Calculated properties

Compound; Method; Interfacial work of separation [J/m2]; Shortest nearest-neighbour distance across the interface [Å]; Interface dipole barrier [eV]
Ag2GeS3(100)/SnO2(110) interface; r²SCAN+rVV10; 0.443; 2.40; -0.283